{"compound": "LuScP2 (lutetium scandium phosphide)", "space_group": "R-3m", "method": "DFT (r2SCAN)", "computed band gap [eV]": 0.00}
{"compound": "intermetallic Pd4Tl3", "space_group": "R-3", "method": "DFT (r2SCAN)", "E_form [eV/atom]": -0.21}
{"compound": "UCu2P2O10", "space_group": "C2/m", "method": "DFT (r2SCAN)", "highest spin moment of any atom [μ_B]": 0.715}
{"compound": "intermetallic VIrCoNi", "space_group": "Pmmm", "method": "DFT-LDA", "average DOS within approximately ±0.2 eV of the Fermi level [states/eV per atom]": 0.730, "mean Fermi velocity ⟨vF⟩ [10⁵ m/s]": 2.734, "spin polarization near the Fermi level [%]": -16.27, "G_VRH [GPa]": 163.8, "Hill-averaged Young's modulus [GPa]": 416.4, "highest spin moment of any atom [μ_B]": 0.565}